With vdW-DF3-opt2, we obtain for CeNi2Al3 (space group P6/mmm) a m_spin(Ce) of 0.00 Bohr magnetons.